Crystal & Case & Method & Remark & E$_{des}$ of the etch product [eV] \\
\hline
AlF$_{3}$ in amorphous form & reaction Al(TMEDA)* + 3 F* → Al vacancy + AlF3(TMEDA)(g) (TMEDA = tetramethylethylenediamine) at a top Al atom (originally bonded to 5 F), 1.39 nm² surface cell & r2SCAN+rVV10 & not checked against measurements; a state may be metastable; one site of one small amorphous model & 4.19 \\
fluorinated monoclinic ZrO2(-111), with 18.0 F per nm² & reaction Zr(SCH3)2* + 2 F* → Zr vacancy + ZrF2(SCH3)2(g) at a top Zr atom (originally bonded to 6 F; already out on the surface, 6.4 Å from its lattice site), in a rebuilt form of the surface, 1.33 nm² cell & RPBE//r2SCAN+rVV10 & not checked against measurements; a state may be metastable; includes a rearrangement of the surface; the surface has many rebuilt forms, and lower ones may exist; the surface is metastable, as it has a lower form & 0.58 \\